Formula  Symmetry  System  Method  Remark  Result
amorphous 1:4:1 indium-gallium-zinc oxide  -  O atom (of a hydroxyl; neighbours Ga at 1.91 Å (which has 4 O), Ga at 1.93 Å (5 O); H at 0.983 Å; 0.98 Å from the defect) at interstitial H (charge +1; as a hydroxyl; nearest metals Ga at 2.4 Å, Ga at 2.4 Å, Ga at 2.8 Å, Zn at 2.9 Å and Ga at 3.0 Å)  HSE06 on r2SCAN geometries  such values missed their lab check; a learned potential made the glass  C_Q(¹⁷O) 6.35 MHz; electric field gradient asymmetry parameter 0.55
hydroxylated monoclinic ZrO<sub>2</sub>(-111) slab carrying 4.5 bridging OH groups per square nanometer  -  band of the Hf-O stretch of O bonded to Hf and Zr (one mode per cell) at the reacting site before the step O-H* + O-HfCl3* → (O)2HfCl2* + HCl (earlier: HfCl4 binds at O-H and loses Cl as HCl), A<sub>cell</sub> = 1.3 nm²  rev-vdW-DF2  not checked against measurements  IR band intensity per simulation cell (electric field along the surface normal) 16 km/mol
WC  P-6m2  Fe migration by the vacancy mechanism, on W's site, paired with a vacancy of W  PBEsol on r2SCAN geometries  -  local magnetic moment on Fe in the transition state 0 μ_B
orthorhombic TiSi (titanium monosilicide)  Pnma  calcium diffusion by exchange with a vacancy, on the Si site, paired with a V_Si, axes b < c < a  PBEsol on r2SCAN geometries  not checked against measurements; activation energies built on it missed their lab check  migration barrier E<sub>m</sub> (∥ [010]) 2.85 eV; upper limit of the migration energy within the (100) plane 3.80 eV; E<sub>m</sub> (3D), upper bound 4.61 eV; highest saddle-point energy for solute jumps, relative to the most stable solute–vacancy pair 2.85 eV
the gas-phase ligand exchange Ir(acac)(cod) + Al(CH3)3 → Ir(CH3)(cod) + Al(acac)(CH3)2  -  acac: acetylacetonate, cod: 1,5-cyclooctadiene  PW6B95-D3(BJ)//ωB97X-D3(BJ)  not checked against measurements; a lower saddle may exist  singlet TS enthalpy at 298 K with respect to the isolated reactants (step 1 of 2) -53.0 kJ mol⁻¹
zinc blende SiGe  -  hydrogen interstitial complexed with a gallium substitutional on silicon (H<sub>i</sub>–Ga<sub>Si</sub>), an ordered alloy, charge -1, spin 1/2, about Cs symmetry, nucleus: Ge with 4 Si at 2.39 to 2.40 Å, 5.81 Å from the atom with the most spin  DD-PBE0 on HSE06 geometries  this charge is never the stable one; probably depends on the cell's size  atomic spin population (Voronoi partitioning) 0.009 electrons
amorphous HfO<sub>2</sub> with a surface OH concentration of 6.7 per nm²  -  reaction O-Hf(NEtMe)3* + H2O → O-Hf(NEtMe)2(OH)* + HNEtMe (co-reactant's ligand exchange; following O-H* + Hf(NEtMe)4 → O-Hf(NEtMe)3* + HNEtMe; the grafted Hf is bonded to two O and one OH of the surface), lateral cell area of 1.19 nm²  r2SCAN+rVV10  one patch of a glass that a learned potential made; the reference surface relaxed to a lower form  bond distance of the new Hf-O bond in the product state 2.05 Å
antipolar Pbca phase of ZrO<sub>2</sub> with 3.12% of anion sites occupied by N and 1.56% of O sites left vacant for charge compensation  -  lattice-matched to the (111) plane of the polar phase at 0% biaxial strain, in its own lowest-energy orientation, Zr<sub>32</sub>O<sub>61</sub>N<sub>2</sub> supercell  HSE06 on r2SCAN+rVV10 geometries  not checked against measurements  energy difference from the polar Pca2_1 film, E − E<sub>film</sub>(Pca2_1) -5.0 meV per formula unit
bare Re(0001) surface  -  ordered monolayer of the amine C6H7N (R-NH2 → RNH2*, R = phenyl), 5.08 molecules/nm², 2 per cell  BEEF-vdW on rev-vdW-DF2 geometries  not checked against measurements; not every molecule is bonded to the surface  monolayer formation energy per molecule from the uncoated substrate and the vapor (negative values favorable) -0.47 eV
wurtzite AlN  P63mc  Fe on Al's site, charge +1, 4 unpaired electrons  r2SCAN + T-matrix  not checked against measurements; the defect's scattering is probably a little low; a charged defect's resonance can depend on the cell's size; leaves out scattering by the defect's spin or reorientation; sensitive to a small gap between the defect's levels  lowest-lying phonon scattering resonance frequency, phase-shift derived, sharp or broad 6.3 THz
gas-phase abstraction Ru(cymene)(chd) + CH<sub>3</sub> → Ru(cyclo[C(C(CH<sub>3</sub>)<sub>2</sub>)CHCHC(CH<sub>3</sub>)CHCH])(chd) + CH<sub>4</sub>  -  chd: 1,3-cyclohexadiene, cymene: p-cymene  ωB97M-V//ωB97X-D3(BJ)  this method missed its lab check on transition metals' reaction enthalpies  enthalpy of reaction at 298 K -68.3 kJ mol⁻¹; Gibbs free energy of reaction at 100 °C and 1 bar -69.5 kJ mol⁻¹; Gibbs free energy of reaction at 200 °C and 1 bar -69.4 kJ mol⁻¹; Gibbs free energy of reaction at 300 °C and 1 bar -69.2 kJ mol⁻¹; Gibbs free energy of reaction at 400 °C and 1 bar -68.8 kJ mol⁻¹
Ga-Zn-O in the amorphous phase (Ga:Zn at. ratio 1:5)  -  O atom (bonded to 4 Zn; 3.38 Å from the defect) at an O vacancy (charge 0; the missing O was bonded to 1 Ga and 3 Zn; nearest metals Zn at 1.4 Å, Zn at 1.8 Å, Zn at 1.9 Å, Ga at 3.0 Å and Zn at 3.4 Å)  HSE06 on r2SCAN geometries  such values missed their lab check; a learned potential made the glass; includes a lasting rearrangement of the glass  C_Q(¹⁷O) -1.79 MHz
reaction Ru(CH3)Cp(CO)2* → Ru(cyclo[CCHCHCHCH])(CH3)(CO)2* + H* on Ru(0001) precovered with 7.5 NH per nm²  -  lateral cell area: 1.59 nm²  rev-vdW-DF2  this method missed its lab check on clean surfaces' barriers; the layer has a lower arrangement that the search missed  reaction barrier measured from the adsorbed reactant 0.34 eV; E<sub>a</sub>,app (from the gas-phase reactant) -1.84 eV; ΔE<sub>a</sub>,app (covered − clean), with gas-phase reference states 0.80 eV
solid In(tBu)3  -  molecular crystal, space group P21/c, 4 formula units per primitive cell  r2SCAN+rVV10//rev-vdW-DF2  the same calculation in rev-vdW-DF2 missed its lab check on differences between like compounds; melting and decomposition are ignored; a very soft mode may overstate the entropy and pressure  log₁₀[p<sub>vap</sub>(0 °C)/Pa] -1.3; log₁₀[p<sub>vap</sub>(25 °C)/Pa] 0.2; log₁₀[p<sub>vap</sub>(50 °C)/Pa] 1.5; log₁₀[p<sub>vap</sub>(100 °C)/Pa] 3.6; subl. temp. (VP = 1 mmHg) 337 K
gas-phase abstraction Ti(CH3CH(CH3)O)4 + CH3 → Ti(CH3CH(CH2)O)(CH3CH(CH3)O)3 + CH4  -  -  ωB97X-D3(BJ)  -  Hirshfeld charge q(Ti) in the first product 0.60 e; new C–H bond length in the second product 1.10 Å; Mayer bond order of the new C-H bond in the second product 1.00; partial atomic charge of carbon in the second product (Hirshfeld method) -0.17 e
clean Pd(111) surface  -  surface Pd atom (bonded to 9 Pd, and to O of the adsorbate; level with the adsorbate-free surface's top heavy atom) beside intact adsorbed acetylacetone (enol), θ = 0.95 nm⁻²  PBEsol ΔSCF on r2SCAN+rVV10 geometries  its lab check passed, but had no case like this  E<sub>B</sub>(Pd 3d5/2) (E<sub>F</sub> = 0, calibrated to one experimental line) 335.08 eV; Pd 3d5/2 binding energy shift relative to the substrate peak 0.00 eV